crystal, case, theory, remark, result
bare TiN(100), "MoCl5 adsorbed on a full inhibitor layer of hexanethiol (bound by HexSH → C6H13S* + ½ H2; 5.6 per nm²), less one molecule per cell,, 1.78 nm² cell", r2SCAN+rVV10, "the adsorbed precursor is ionized, so this holds only at about one per cell", minimum Cl(molecule)–H(inhibitor) distance 2.71 Å; height of the precursor Mo atom above the topmost heavy atom of the undisturbed layer 1.5 Å; Bader charge of the adsorbate -0.50 e
pristine W(110), "HfCl4 adsorbed on a full inhibitor layer of benzotriazole (bound by benzotriazole → C6H5N3*; 2.0 per nm²), 1.48 nm² surface unit cell", r2SCAN+rVV10, -, minimum Cl(molecule)–H(inhibitor) distance 2.30 Å; minimum Hf(molecule)–N(inhibitor) distance 2.18 Å; height of the precursor Hf atom above the topmost heavy atom of the undisturbed layer -0.1 Å; Bader charge of the adsorbate -0.23 e
a-SiO₂ with a surface OH coverage of 4.1 per nm², "MoCl5 adsorbed on a full inhibitor layer of butyltrihydroxysilane (bound by Si(nBu)(OH)3 + H* → SiC4H11O2* + H2O; 2.8 per nm²), less one molecule per cell,, 1.45 nm² surface unit cell", r2SCAN+rVV10, one patch of a glass that a learned potential made; the slab has a lower form, minimum Cl(molecule)–H(inhibitor) distance 2.46 Å; d_min(Cl_molecule–H_surface) 2.10 Å; minimum Mo(molecule)–O(inhibitor) distance 2.20 Å; height of the precursor Mo atom above the topmost heavy atom of the undisturbed layer -1.6 Å; Bader charge of the adsorbate -0.09 e
a-Al₂O₃ with a surface OH coverage of 7.2 per nm², "MoCl5 adsorbed on a full inhibitor layer of 1-octanethiol (bound by OctSH + OH* → C8H17S* + H2O; 4.5 per nm²), 1.11 nm² surface unit cell", r2SCAN+rVV10, one patch of a glass that a learned potential made; the slab has a lower form, minimum Cl(molecule)–H(inhibitor) distance 2.74 Å; height of the precursor Mo atom above the topmost heavy atom of the undisturbed layer -0.2 Å; Bader charge of the adsorbate -0.17 e